Computed values

| formula | system | theory | remark | result |
|---|---|---|---|---|
| InGaZnO$_{4}$ in the amorphous phase | O atom (bonded to 2 In, 1 Ga and 1 Zn; to 2 In and 1 Zn without the defect; 3.97 Å from the defect) at interstitial H (charge -1; as H on metal; nearest metals Zn at 1.6 Å, In at 2.0 Å, Zn at 2.5 Å, Zn at 2.5 Å and Ga at 3.0 Å) | r²SCAN | not checked against measurements; a learned potential made the glass; usually not the lowest form at this charge; without the cell's charged background, about 0.2 eV higher per unit of positive charge; with the core hole its sign may differ | initial-state O 1s core-level binding energy shift relative to the O average in the defect-free film -0.43 eV; O 1s binding energy shift without final-state effects, relative to the same atom in the absence of the defect 0.20 eV |
| an adlayer of NO on Si-terminated ZrSi2(021) (axes c < a < b) | 0.92 nm² cell | harmonic free energies on optB88-vdW//rev-vdW-DF2 | not checked against measurements; rough, and ignores reactions; a lower bound, as no denser layer was counted | equilibrium areal density of the adsorbate at 200 °C and a NO pressure of 10 Pa 10.9 per nm²; equilibrium areal density of the adsorbate at 300 °C and a NO pressure of 10 Pa 10.9 per nm²; equilibrium areal density of the adsorbate at 400 °C and a NO pressure of 10 Pa 8.7 per nm² |
| amorphous In-Zn oxide (In:Zn = 2:1) | Zn atom (bonded to 4 O; 3.37 Å from the defect) at interstitial H (charge +1; as a hydroxyl; nearest metals Zn at 2.4 Å, In at 2.7 Å, In at 2.7 Å, Zn at 2.8 Å and In at 2.9 Å) | r²SCAN | such values missed their lab check; a learned potential made the glass; includes a lasting rearrangement of the glass; the sign means little, as η is near 1 | C_Q(⁶⁷Zn) 20.6 MHz; quadrupolar asymmetry parameter η$_{Q}$ 0.94 |
| the gas-phase dissociation GaOCl → GaCl + O | - | PBE0-D3(BJ)//ωB97X-D3(BJ) | not checked against measurements | BDE(0 K) 2.93 eV |